Calculated properties

Formula; Case; Theory; Remark; Mean optical permittivity
ZrO₂ in the tetragonal P42/nmc structure with Nd replacing 6.25% of the cations, charge-balanced by vacancies on 1.56% of the O sites; lattice-matched to the polar phase's (111) plane under 0% biaxial strain, own minimum-energy orientation, cation disorder from a single Zr₃₀Nd₂O₆₃ SQS; DFT (LDA); not checked against measurements; 5.52
ZrO₂ in the tetragonal P42/nmc structure with Be replacing 3.12% of the cations, charge-balanced by vacancies on 1.56% of the O sites; lattice-matched to the polar phase's (001) plane under 0% biaxial strain, own minimum-energy orientation, cation disorder from a single Zr₃₁BeO₆₃ SQS; DFT (r2SCAN); "not checked against measurements; the tetragonal cell is distorted, and is tetragonal only on average"; 4.91
tetragonal Hf₀.₅Zr₀.₅O₂ (P42/nmc) whose cation sites are 12.5% Al and 6.25% Ti and whose O sites are 3.12% vacant for charge compensation; zero pressure, one Hf₁₃Zr₁₃Al₄Ti₂O₆₂ SQS; DFT (r2SCAN); "not checked against measurements; the tetragonal cell is distorted, and is tetragonal only on average"; 4.64
HfO₂ in the tetragonal P42/nmc structure with Er replacing 6.25% of the cations, charge-balanced by vacancies on 1.56% of the O sites; lattice-matched to the polar phase's (111) plane under +2% biaxial strain, own minimum-energy orientation, cation disorder from a single Hf₃₀Er₂O₆₃ SQS; r²SCAN+rVV10; "not checked against measurements; the tetragonal cell is distorted, and is tetragonal only on average"; 4.66
polar orthorhombic (Pca21) ZrO2 with S on 3.12% of the anion sites; unstrained Zr₃₂O₆₂S₂ supercell; DFT (r2SCAN); not checked against measurements; 5.27
tetragonal ZrO₂:Ti (P42/nmc, Ti at 12.5% of cations); lattice-matched to the polar phase's (111) plane under +2% biaxial strain, own minimum-energy orientation, cation disorder from a single Zr₂₈Ti₄O₆₄ SQS; DFT (r2SCAN); "not checked against measurements; the tetragonal cell is distorted, and is tetragonal only on average"; 5.11
tetragonal (P42/nmc) HfO2 with Al on 6.25% of the cation sites, Si on 3.12% of the cation sites and compensating vacancies on 1.56% of the O sites; stress-free, one quasi-random Hf29Al2SiO63 cell; DFT (PBEsol); "not checked against measurements; the tetragonal cell is distorted, and is tetragonal only on average"; 4.95
tetragonal Hf₀.₂₅Zr₀.₇₅O₂:Ce (P42/nmc, Ce at 3.12% of cations); zero pressure, one Zr₂₄Hf₇CeO₆₄ SQS; r²SCAN+rVV10; not checked against measurements; 5.10
tetragonal (P42/nmc) phase of HfO₂ with cation-site Al on 3.12% of cation sites and anion-site F on 1.56% of anion sites; zero pressure, one Hf₃₁AlO₆₃F SQS; hybrid DFT (HSE06); "not checked against measurements; the tetragonal cell is distorted, and is tetragonal only on average"; 4.33
Hf₀.₅Zr₀.₅O₂ in the tetragonal P42/nmc structure with Er replacing 6.25% of the cations, charge-balanced by vacancies on 1.56% of the O sites; lattice-matched to the polar phase's (001) plane under 0% biaxial strain, own minimum-energy orientation, cation disorder from a single Hf₁₅Zr₁₅Er₂O₆₃ SQS; DFT (r2SCAN); "not checked against measurements; the tetragonal cell is distorted, and is tetragonal only on average"; 4.80
tetragonal (P42/nmc) phase of Hf₀.₅Zr₀.₅O₂ with cation-site Al on 3.12% of cation sites and anion-site F on 1.56% of anion sites; zero pressure, one Zr₁₆Hf₁₅AlO₆₃F SQS; DFT (PBEsol); not checked against measurements; 5.30
tetragonal (P42/nmc) ZrO2 with Mg on 3.12% of the cation sites and compensating vacancies on 1.56% of the O sites; clamped to the polar phase's (001) plane at -2% biaxial strain, in its own lowest orientation, one quasi-random Zr31MgO63 cell; DFT (r2SCAN); not checked against measurements; 5.03